DFT results

r²SCAN run on ScAlN2 (#166) finished: density = 4.23 g/cm³, energy above competing phases = 182 meV/atom, cohesive energy = 6.02 eV/atom
r2SCAN+rVV10 run on Zr2O2SeS (P4/nmm) finished: density = 6.09 g/cm³, cohesive energy = 6.65 eV/atom